Formula; Symmetry; System; Method; Strain normal to the (110) plane [%]
HfZrAs3Se; P4mm; +2% isotropic strain within the (110) plane; LDA; -0.994
Co2GaAl; P4/mmm; -1% isotropic strain within the (110) plane; PBE; 0.669
Pb5S3Te2; I4/mmm; -0.75% biaxial strain in the (110) plane; LDA; 0.115
BiCuSeO; P4/nmm; -3% biaxial strain in the (110) plane; PBEsol; 2.856
La4MnFe3Si4; P-4m2; +3% isotropic strain within the (110) plane; PBEsol; -1.019
TaNbN; P4/nmm; +2% biaxial strain in the (110) plane; PBEsol; -1.466
CrTaO4; I41md; +2.4% isotropic strain within the (110) plane; PBEsol; -2.979
LiMnVF6; P42nm; -1.5% isotropic strain within the (110) plane; r2SCAN; 0.839